First-principles data

Sr3CaS4 in P4/mmm; DFT (PBEsol) (remark: without LO-TO splitting); highest zone-center phonon: 278 cm-1
AlRhSr₂ in No. 160; DFT-LDA (remark: without LO-TO splitting); highest zone-center phonon: 344 cm-1
AlTiV in No. 107; MACE-MPA-0 (machine-learned potential) (remark: without LO-TO splitting); highest zone-center phonon: 271 cm-1
Ag₆NaSn₂ in No. 123; DFT (PBEsol) (remark: without LO-TO splitting); highest zone-center phonon: 165 cm-1
C4F12O5Sb2 in C2/c, at 3 GPa; rVV10 (remark: without LO-TO splitting); highest zone-center phonon: 1578 cm-1
C₃CrTaZr in No. 44; SevenNet-0 (machine-learned potential) (remark: without LO-TO splitting); highest zone-center phonon: 628 cm-1
Cu₂SeSnTe₃Zn in No. 40; PET-OMat-S (machine-learned potential) (remark: without LO-TO splitting); highest zone-center phonon: 192 cm-1
Ag₂Cu₂InMgSc₂ in No. 115; DFT (PBEsol) (remark: without LO-TO splitting); highest zone-center phonon: 269 cm-1